First-principles data

| Crystal | Case | Functional | Remark | C_Q(¹⁷O) [MHz] |
|---|---|---|---|---|
| InGaZnO4 (amorphous, low density, 5.24 g/cm³) | O atom (bonded to 1 In and 2 Zn; to 1 In, 1 Ga and 2 Zn without the defect; 2.14 Å from the defect) at an O vacancy (charge 0; the missing O was bonded to 1 In, 1 Ga and 1 Zn; nearest metals Zn at 1.6 Å, Ga at 1.8 Å, In at 2.5 Å, Zn at 2.6 Å and In at 3.1 Å) | HSE06 on r²SCAN geometries | such values missed their lab check; a learned potential made the glass | 4.82 |